Computed values

r2SCAN+rVV10 predicts that MgCuKSe₂ in P2/c has a mean K Bader volume of 22.5 Å3, a mean Cu Bader volume of 19.3 Å3, a mean Mg Bader volume of 6.3 Å3 and a mean Se Bader volume of 39.0 Å3. r2SCAN+U predicts that InGaTiF6 in C2 has a mean In Bader volume of 37.5 Å3, a mean Ga Bader volume of 27.5 Å3, a mean Ti Bader volume of 6.5 Å3 and a mean F Bader volume of 15.7 Å3.